Simulation summary

At the HSE06 level, CdGaAlS4 [I-4] shows an average volume per atom of 23.0 Å^3/atom. According to r²SCAN, Ta$_6$Zn$_7$ [R$\bar{3}$m] has a density ρ of 12.92 g cm⁻³, a decomposition energy (negative if stable) of -11 meV atom⁻¹, a cohesive energy per atom of 4.62 eV atom⁻¹ and a total density of states (TDOS) at E$_F$ of 0.33 per eV per atom. According to r²SCAN, potassium heptafluoroprotactinate(V) (K$_2$PaF$_7$) [C2/c] has a bulk modulus B$_0$ of 39 GPa. According to r²SCAN, RbCu$_2$VS$_4$ [Ama2] has a r2SCAN Boltzmann-transport lattice thermal conductivity κ$_l$ along the best-conducting direction at 300 K of 1.31 W/m-K and a lattice thermal conductivity enhancement on isotopic purification at 300 K (r2SCAN) of 0.63 %. At the PBEsol level, Hf$_4$PdCu [Cmmm] shows a density ρ of 13.21 g cm⁻³, a decomposition energy (negative if stable) of 5 meV atom⁻¹ and a total density of states (TDOS) at E$_F$ of 0.57 per eV per atom. At the r²SCAN level, CaYO$_2$(O$_2$) [Cm] shows a lowest zone-centre optical mode frequency of 129 cm^-1. According to r²SCAN with the gap of HSE06, with independent particles, rhombohedral Al4C3 [R-3m] (gap: HSE06, wavelength: 193, period: 80, width: 30, height: 150) has an optical constant n of the film at a wavelength of 193 nm of 2.94 and a k$_{film}$(193 nm) of 2.26. According to r²SCAN+rVV10, Ca$_2$Pd$_3$O$_8$ [C2/m] has a ΔH$_f$ of -1.47 eV atom⁻¹.